DFT results

Q: What does r2SCAN+rVV10 give for single Cs atom on freestanding 1H-MoS₂ monolayer with one S vacancy in the top S layer (binding site reached from above, in-plane periodic sheet, 80 atoms per cell excluding the adatom)?
A: The top filled electronic level, measured from the vacuum level on the side where the atom sits is -4.43 eV and the E_LUMO vs. vacuum level on the side with the atom is -3.85 eV.

Q: What does transition-state theory on rev-vdW-DF2//r2SCAN+rVV10 give for the reaction O-H* + acetone → O-(acetone·H)* on SiOCH model surface of methylated a-SiO₂ (2.8 Si-CH₃/nm², 1.4 OH/nm²) (supercell area 1.45 nm², p_gas = 10 Pa) (remark: this method missed its lab check on sticking probabilities; one patch of a glass that a learned potential made; the slab may have a lower form)?
A: The Arrhenius activation energy Ea with the adsorbed state as initial state, T = 250 °C is 1.71 eV, the log10(k/s⁻¹) from the adsorbed state at 250 °C is -4.4, the log10 of the back-reaction rate constant in s⁻¹ at 250 °C is 2.0 and the log10 of the site-normalized forward reaction rate in s⁻¹ at 250 °C, treating the reaction as irreversible is -10.2.

Q: What does RPBE//rev-vdW-DF2 give for the reaction Mo((CH3)3CN)2(CH3)Cl* + H* → Mo((CH3)3CN)2Cl* + CH4* on Mo(110) (remark: a ligand is bound by another atom than usual; further bonds break past the saddle)?
A: The activation barrier with respect to the separately adsorbed reactants is 0.94 eV.

Q: What does r2SCAN with semicore states give for an O atom (bonded to 2 In, 1 Ga and 1 Zn at 1.91 to 2.25 Å) in InGaZnO₄ (amorphous) (defect-free, melt-quenched sample 2) (remark: such values missed their lab check; a learned potential made the glass)?
A: The ¹⁷O quadrupolar coupling constant C_Q is -2.50 MHz.

Task: estimate the transition-state theory on rev-vdW-DF2//r2SCAN+rVV10 result for the reaction TiCl4 → TiCl3* + Cl* at a full inhibitor layer of bis(dimethylamino)dimethylsilane (bound by SiMe2(NMe2)2 → SiC4H12N* + C2H6N*; 1.1 per nm²), less one molecule per cell, on TiN(100) (clean surface) (supercell area 1.78 nm², p_gas = 10 Pa) (remark: not checked against measurements; its electronic state is in doubt; with estimated vibrations).
Answer: Arrhenius activation energy Ea with the adsorbed state as initial state, T = 250 °C 1.23 eV, log10(k/s⁻¹) from the adsorbed state at 250 °C 1.2, log10 of the back-reaction rate constant in s⁻¹ at 250 °C 10.4 and log10 of the site-normalized forward reaction rate in s⁻¹ at 250 °C, treating the reaction as irreversible 1.2

Task: estimate the HSE06 ΔSCF on r2SCAN+rVV10 geometries result for an F atom (in F5Mo; bonded to Mo) of the adsorbed product of the step O-H* + MoF6 → O-MoF5* + HF on hydroxyl-terminated α-Al₂O₃(0001) at a bridging OH coverage of 15.3 nm⁻² (at a coverage of 0.73/nm²) (remark: not checked against measurements; the product may have lower forms; less sure, as electrons probably drifted into a level that the hole pulls down; a charge-transfer final state, so the main line may lie higher).
Answer: ΔEB(F 1s) relative to Mo-bonded F in MoF₆ gas -4.42 eV

Q: What does GGA-PBEsol give for the fcc-Cu(111)/hcp-Ru(0001) interface at an interfacial O coverage of 2.7 atoms nm⁻² (bottom-up sequence, lattice matching 13:12 (surface cells), largest strain 1.4%, in-plane rotation of close-packed rows 16° per successive crystal) (remark: the same calculation in r2SCAN missed its lab check; an idealized interface; a lower structure may exist)?
A: The W_sep at the weakest cut is 2.65 J m⁻².

Q: What does HSE06 ΔSCF give for a Ga atom (bonded to 1 H at 1.56 Å and 3 N at 1.97 to 1.99 Å; 0.8 Å into the GaN from the interface at the Ga face (0001) of GaN) in a stack of HfO2 on GaN(0001) (remark: atoms' shifts narrowly missed their lab check; one small model of the interface)?
A: The ΔEB(Ga 2p) referenced to the average line position inside the GaN is -0.21 eV.

Task: estimate the optB88-vdW//rev-vdW-DF2 result for SiC/Ru(101̄5) (remark: the same calculation in rev-vdW-DF2 missed its lab check).
Answer: E_form (ref. CH₄(g), SiH₄(g), H₂(g)) -0.07 eV

Task: estimate the r2SCAN-D4//PBE0-D3(BJ) result for the gas-phase reaction P(NEtMe)3 + H2O → P(NEtMe)2(OH) + HNEtMe (remark: not checked against measurements; the barrier from the reactants' complex may be much higher).
Answer: apparent enthalpy barrier of the single step at 298 K, relative to infinitely separated reactants 111.3 kJ mol⁻¹

Task: estimate the r²SCAN result for Cu at the Rh(111)/TiN(111) coincidence interface with N-terminated TiN (substitution at the most open Rh site, coverage one solute per 1.00 nm², 16 and 13 surface cells matched, relative rotation 13.9°, TiN strained -0.4% and -0.4%) (remark: not checked against measurements; an idealized interface, with no sites tried inside the TiN).
Answer: segregation energy ΔE_seg from a bulk Rh substitutional site (negative if bound) -0.12 eV

Task: estimate the rev-vdW-DF2 result for the reaction Mo((CH3)3CN)2(N(CH3)2)* → Mo((CH3)3CN)2* + N(CH3)2* on Mo/N-terminated β-Mo2N(001) (remark: this method puts whole depositions too far uphill; the program warned about an electronic state).
Answer: ΔE of reaction with adsorbates at infinite separation -0.10 eV

Task: estimate the r2SCAN ΔSCF result for a substitutional fluorine impurity at the oxygen site paired with a substitutional sulfur impurity at the oxygen site in monoclinic HfO₂ (P2₁/c) (charge +1, on the O site with 3 Hf at 2.04 to 2.14 Å, atom: F with 3 Hf at 2.19 to 2.32 Å, 5 O at 2.47 to 2.71 Å and 1 S at 2.65 Å, part of the defect) (remark: such values missed their lab check, which had only other elements).
Answer: F 1s core-level binding energy shift relative to substitutional F on the O site in charge state +1 -0.54 eV, initial-state F 1s binding-energy shift with respect to the F_O defect with charge +1 -0.38 eV and final-state screening term in ΔEB(F 1s) relative to F_O(q = +1) -0.16 eV

Task: estimate the transition-state theory on optB88-vdW//r2SCAN+rVV10 result for tetraisopropoxohafnium adsorbed on a full inhibitor layer of aniline (bound by aniline → C6H6N* + ½ H2; 5.4 per nm²) on clean Cu(111) (supercell area 1.48 nm², p_gas = 10 Pa) (remark: not checked against measurements; with estimated vibrations).
Answer: lg θeq for molecular adsorption at 250 °C, with no reactions considered -6.3

Q: What does B3LYP-D4/C-PCM give for the third transition state in the aqueous cleavage of the Si-H bond of Si-H on the dimer of a nine-atom cage cut from Si(100) and capped with H (a cluster model of silicon) by F⁻ (3 further explicit waters, etchant at 1 mol/L, associative path; at this point: Si-H breaks and H transfer)?
A: The interatomic distance r(Si-H) for the bond to the departing group is 2.082 Å and the imag. freq. (abs. value) is 789 cm⁻¹.

Q: What does CCSD(T)//ωB97X-D3(BJ) give for gaseous InH(OH)2 (name: hydridodihydroxoindium) (remark: not checked against measurements)?
A: The vertical ionization energy is 11.02 eV, the adiabatic IP (cation undergoes rearrangement) is 7.49 eV, the AEA is 0.84 eV and the negative-ion vertical detachment energy is 1.80 eV.

Task: estimate the HSE06 + transition-state theory with r2SCAN prefactors result for oxygen vacancy in amorphous In–Zn–O (In:Zn = 1:3) (structure 4, 153 atoms per cell) (remark: a learned potential made the glass; not checked against measurements).
Answer: log D (base 10, D in cm²/s) at 100 °C with EF pinned at the CBM and trapping in the 0 charge state -18.0, log D (base 10, D in cm²/s) at 200 °C with EF pinned at the CBM and trapping in the 0 charge state -14.8, log D (base 10, D in cm²/s) at 300 °C with EF pinned at the CBM and trapping in the 0 charge state -12.8 and log D (base 10, D in cm²/s) at 400 °C with EF pinned at the CBM and trapping in the 0 charge state -11.4

Task: estimate the HSE result for aluminum on the indium site with added hydrogen near the interface of a-Al₂O₃ on a-In₃GaZn₂O₈ (distance from interface 1 into the amorphous In₃GaZn₂O₈: 2.3 Å) (remark: one site in one model; not checked against measurements).
Answer: H binding energy relative to interstitial H 5.3 Å into a-In₃GaZn₂O₈, positive if bound, EF at the VBM of a-In₃GaZn₂O₈ -1.84 eV, hydrogen binding energy with respect to interstitial H 5.3 Å into amorphous In₃GaZn₂O₈ (positive = bound), Fermi level in the middle of the amorphous In₃GaZn₂O₈ band gap 0.21 eV and binding energy of H relative to interstitial H at 5.3 Å into the amorphous In₃GaZn₂O₈, positive for bound, EF at the a-In₃GaZn₂O₈ CBM 0.21 eV

Q: What does r2SCAN-D4//ωB97X-D3(BJ) give for the gas-phase dissociation Ru(acac)2 → Ru(acac) + acac (acac: acetylacetonato) (remark: not checked against measurements; a ground state's spin is unsure)?
A: The dissociation energy at 0 K is 4.75 eV.

Q: What does r2SCAN-D4/SMD//B3LYP-D4 with 12 explicit outer waters give for H⁺ dissociation from aqueous [VO₂Cl(OH)]⁻ to form [VO₃Cl]²⁻ (remark: the same calculation in ωB97M-V/SMD missed its lab check; the method's mean absolute error on like measurements is 2.6 log units)?
A: The pK_a at 25 °C is 5.6.

Task: estimate the r2SCAN+rVV10 result for ZrO₂ with the monoclinic P21/c structure and 6.25% cationic substitution by C (zero stress, one Zr₃₀C₂O₆₄ special quasirandom structure (SQS)).
Answer: average Born effective charge of C 2.68 e, average Born effective charge of Zr 5.26 e and average Born effective charge of O -2.55 e

Task: estimate the r2SCAN+rVV10 result for the reaction Zr-O + NH3 → Zr-NH2 + H-O of one molecule with one Zr-O bond in amorphous phase of ZrO₂ (at one 2.18 Å bond picked for a low product, with the attacked Zr bonded to 6 O, and the leaving O to 4 Zr at angles of 100°, 103° and 106° to the bond, before the molecule comes) (remark: a learned potential made the glass).
Answer: Bader charge on Zr at the site of attack 2.64 e and Bader charge on the leaving O atom -1.35 e

Task: estimate the r2SCAN+rVV10//rev-vdW-DF2 result for SiFN(CH₃)₂(a) → N(CH₃)₂(a) + SiF(a), CoSi(100), Co/Si termination (remark: the same calculation in rev-vdW-DF2 missed its lab check; the slab's lower magnetic state isn't used).
Answer: reaction barrier measured from the adsorbed reactant 1.12 eV

Task: estimate the r2SCAN+rVV10 result for a shorted capacitor of tetragonal (P4mm) BaTiO3 (001) between RuO2-ended SrRuO3(001) electrodes (17 cation planes thick, ending in BaO, cubic perovskite SrRuO3 strained to fit the film, abrupt single-domain model, with Ca in place of all the outermost cations at its top interface, polarized toward the top interface) (remark: not checked against measurements).
Answer: Pz(film center)/Pz(bulk) 68 %

Task: estimate the GGA-PBEsol result for yttrium-doped wurtzite AlN (33.3% of cation sites) ((0001)-oriented film at -2% biaxial strain, single Al₃₂Y₁₆N₄₈ special quasirandom structure, monodomain) (remark: not checked against measurements).
Answer: elastic constant C11 248 GPa, elastic constant C12 136 GPa, elastic constant C13 128 GPa, elastic constant C33 239 GPa and elastic constant C44 56 GPa

Task: estimate the HISS result for a substitutional gold impurity at the gallium site in wurtzite GaN (total magnetization (μB): 3 for q = +1, 2 for q = 0) (remark: such values missed their lab check).
Answer: ΔE_rel at q = +1, initial geometry q = 0 0.49 eV, Huang–Rhys factor S for relaxation in charge state +1 from the geometry of charge state 0 19, effective phonon energy ħΩ in charge state +1, along the +1/0 configuration coordinate 20 meV, ΔE_rel at q = 0, initial geometry q = +1 0.45 eV, Huang–Rhys factor S for relaxation in charge state 0 from the geometry of charge state +1 17 and effective phonon energy ħΩ in charge state 0, along the +1/0 configuration coordinate 19 meV

Task: estimate the PBEsol on rescaled r2SCAN geometries result for H trapped at a vacancy of Pt in PtAl2 (Fm-3m) (remark: not checked against measurements).
Answer: log₁₀ cv for 50% H trapping at 100 °C (cv in vacancies per host atom) -6.9, log₁₀ cv for 50% H trapping at 400 °C (cv in vacancies per host atom) -4.1 and log₁₀ cv for 50% H trapping at 800 °C (cv in vacancies per host atom) -2.7

Task: estimate the harmonic transition-state theory on RPBE//rev-vdW-DF2 result for CF* → C* + F* on Co(0001).
Answer: log10 k_fwd (s⁻¹) at 200 °C -1.0, log10 k_fwd (s⁻¹) at 300 °C 1.4, log10 k_fwd (s⁻¹) at 400 °C 3.2 and log10 of the site-normalized backward rate constant in s⁻¹ at unit coverages, 300 °C 1.7

Q: What does rev-vdW-DF2 give for the band of the antisymmetric C-H stretch of CH3 bonded to N (the lower in wavenumber of 2 such; 5 modes per cell) at the reacting site after the step Si-H* + HfCp(NMe2)3 → Si-Hf(C5H5)(NMe2)2* + HNMe2 on H-terminated Si(100)-(2×1) (one H per dimer atom) (A_cell = 1.2 nm²) (remark: not checked against measurements; the product may have lower forms)?
A: The IR intensity per cell from the dynamic dipole normal to the surface is 37 km/mol.

Task: estimate the DLPNO-CCSD(T)/CBS//B3LYP-D4 plus ωB97M-V/SMD solvation with no outer waters result for the aqueous ligand substitution [Si(OH)₄] + C₂H₆O₂ → [Si(C₂H₅O₂)(OH)₃] + H₂O (ligand, in any protonation state: ethylene glycol) (remark: not checked against measurements, and ωB97M-V/SMD's mean absolute error on binding constants is 8.1 log units).
Answer: base-10 logarithm of the equilibrium constant at 25 °C -1.6

Task: estimate the r2SCAN+rVV10 result for yttrium-doped wurtzite Al₀.₇₅Sc₀.₂₅N (8.33% of cation sites) (zero stress, one Al₃₂Sc₁₂Y₄N₄₈ special quasirandom structure (SQS)).
Answer: V per cation 23.49 Å3, c/a 1.532 and ū (cell-averaged internal parameter) 0.3954

Task: estimate the ωB97M-V/SMD//B3LYP-D4 with no outer waters result for [Pb(NH₃)₄(H₂O)]²⁺(aq) (roughly square pyramidal, singlet).
Answer: HOMO level -9.740 eV, lowest unoccupied molecular orbital (LUMO) energy (state may be diffuse) 0.576 eV, implicit-solvent free energy of solvation -824.3 kJ mol⁻¹ and dipole moment μ about the centre of mass 6.83 D